At the DD-r2SCAN level, Co replacing Ti in anatase titania (net spin moment: 1 μB for charge 0, 2 μB for charge -1, metastable defect configuration for charge -1) (remark: the same atoms are lower as another defect; a lower electronic state was found; such values missed their lab check) shows a Franck–Condon relaxation energy in charge state 0 after a vertical transition from charge state -1 of 0.92 eV, a Huang–Rhys factor in charge state 0, starting from the geometry of charge state -1 of 15, a ħω_eff, charge state q = 0, along the 0/-1 configuration coordinate of 53 meV, a Franck–Condon relaxation energy in charge state -1 after a vertical transition from charge state 0 of 1.04 eV, a Huang–Rhys factor in charge state -1, starting from the geometry of charge state 0 of 17 and a ħω_eff, charge state q = -1, along the 0/-1 configuration coordinate of 53 meV.